crystal, symmetry, functional, remark, result
Ta3NbPt, Cm, GGA-PBEsol, -, polycrystalline longitudinal sound velocity 4.466 km/s; polycrystalline shear wave velocity 2.180 km/s; Debye temperature Θ_D from the average sound velocity 284.0 K
KRbAl2S4, "Pm, no. 6", r²SCAN, doubtful: the cell and its end members may not have kept one structure, mixing energy relative to RbAlS2 and KAlS2 in the Ama2 structure 0.573 meV/atom
HfPtZn2, "F-43m, no. 216", MACE-MPA-0 (machine-learned potential), -, frequency of the lowest Γ-point optical mode (negative values denote imaginary frequencies) 98.45 cm⁻¹
CaSrSeTe, R3m, PET-MAD-S 1.6 (machine-learned potential), -, volume 31.6 Å3/atom